Computed values

r2SCAN predicts that cubic Fe$_{10}$AlB$_{3}$ (space group Fm$\bar{3}$m) has a field gradient Vzz (Al) of 0.00 ×10²¹ V/m², a field gradient Vzz (B) of 0.29 ×10²¹ V/m², a field gradient's asymmetry (B) of 0.00, a quadrupole coupling size (B) of 0.283 MHz and a highest NQR line (B) of 0.142 MHz.
HSE06 gives triclinic C$_{32}$H$_{24}$N$_{2}$O$_{2}$ (space group P$\bar{1}$) a calculated band gap of 3.21 eV.
r2SCAN+rVV10 shifted to the HSE06 gap predicts that BeBrCl (space group Ima2) has an onset of direct absorption at 1 per μm of 7.24 eV, a calculated onset above band gap of 0.20 eV, an onset of direct absorption at 10 per μm of 7.73 eV, a direct absorption at 589 nm of 0.00 per μm and an efficiency of an ideal solar cell 0.5 μm thick by direct absorption of 0.0 %.
r2SCAN predicts that the 237Np Mössbauer parameters of monoclinic Ra$_{2}$CaNpO$_{6}$ (space group C2/m) has an isomer shift against NpAl2 (Np) of -64 mm/s.
r2SCAN+U shifted to the HSE06 gap gives trigonal Ba$_{2}$NiPtO$_{6}$ (space group P$\bar{3}$m1) a calculated onset above band gap of 0.04 eV, an onset of direct absorption at 10 per μm of 2.61 eV, a direct absorption at 589 nm of 0.00 per μm and an efficiency of an ideal solar cell 0.5 μm thick by direct absorption of 11.6 %.
r2SCAN+rVV10 gives trigonal ordered PbI$_{1.5}$Cl$_{0.5}$ (space group P$\bar{3}$m1) a mean Bader basin volume (Pb) of 26.3 Å³, a mean Bader basin volume (I) of 50.3 Å³ and a mean Bader basin volume (Cl) of 36.3 Å³.
r2SCAN gives Nb4GaC2N (space group P-6m2) a shear modulus of 130 GPa, a Young's modulus of 327 GPa, a Poisson ratio of 0.25, a density of 7.71 g/cm³, a hydrostatic bulk modulus of 221 GPa and a universal anisotropy index of 0.11.
r2SCAN+rVV10 gives orthorhombic LuCmSe$_{3}$ (space group Cmcm) a largest spin moment within a sphere of 6.76 μB.
r2SCAN predicts that Zr8O2N3 (space group C2/m) has an absorption of a small sphere in water (400 to 700 nm) of 17 μm²/μm³ and an absorption of a small sphere in water (700 to 1350 nm) of 6.2 μm²/μm³.
r2SCAN predicts that Mg4RhSn2 (space group Cmmm) has a resistivity times mean free path along worst axis of 28.5 ×10⁻¹⁶ Ω m².
r2SCAN+rVV10 gives rhombohedral Ba$_{2}$NiPt (space group R3m) a reflectance (450 nm) of 41 %, a reflectance (550 nm) of 43 %, a reflectance (633 nm) of 41 % and a reflectance (650 nm) of 42 %.
r2SCAN predicts that trigonal V$_{10}$Si$_{6}$P (space group P$\bar{3}$1m) has a hydrostatic bulk modulus of 198 GPa.